DFT results

| compound | symmetry | system | theory | remark | result |
|---|---|---|---|---|---|
| tetragonal AsCaCu | I4_1md, tetragonal | - | r²SCAN | - | density of states within about 0.2 eV of the Fermi level 0.232 states/eV per atom |
| Hf3S8Ti | - | 2D sheet, in the unit cell of Hf3TiSe8 | HISS | - | theoretical smallest direct gap 2.265 eV |
| TaNb9 | P4/mmm | - | r²SCAN | - | lattice constant a 3.301 Å; lattice constant c 16.51 Å; density 9.388 g/cm³; mean distance to the nearest neighbour 2.856 Å |
| monoclinic Cu2GeHgSe3Te | Cm, monoclinic | ε_[010] = +2.4%, uniaxial | r²SCAN | - | volume 25 Å³ per atom |
| rhombohedral Cu3Mg2Pd | R-3m, rhombohedral | - | GGA-PBEsol | - | density of states within about 0.2 eV of the Fermi level 0.304 states/eV per atom |
| monoclinic Br4NbOTl | C2, monoclinic | under biaxial strain of -0.8% in the (010) plane | r2SCAN+rVV10 | - | hole mass (harmonic mean over directions) 0.597 m_e; energy relative to the unstrained cell 0.573 meV/atom; mean in-plane stress, positive in tension -0.343 GPa |
| hexagonal Ga2Pu | P6/mmm, hexagonal | under biaxial strain of +1.5% in the (11-20) plane | GGA-PBEsol | - | net moment 1.9 μB per atom |
| monoclinic RhSSi | P2_1/c, monoclinic | - | GGA-PBEsol | - | reflectance at 589 nm 42.81 %; refractive index at 589 nm 4.175; extinction coefficient at 589 nm 1.556; refractive index at 193 nm 1.857; extinction coefficient at 193 nm 2.142 |
| MgTiO3 | R32 | R32 order with 75% unlike pairs | SCAN+rVV10 | doubtful: it includes the strain energy of another functional's geometry | energy relative to the R-3 order with 25% unlike pairs 50.91 meV/atom |
| monoclinic C2H2Cl4 | P2_1/c, monoclinic | - | r2SCAN+D3(BJ) | - | lattice constant a 8.831 Å; lattice constant b 10.49 Å; lattice constant c 12.30 Å; density 1.958 g/cm³; mean distance to the nearest neighbour 1.432 Å; β of the conventional cell 90.44 ° |
| Ag2CdSiSe3Te | Cm | at 0.5 GPa | HSE | - | mean electron mass 0.13 electron masses |
| monoclinic LaMnP2Ru | C2, monoclinic | - | vdW-DF3-opt1 | - | density of states within about 0.4 eV of the Fermi level 0.671 states/eV per atom |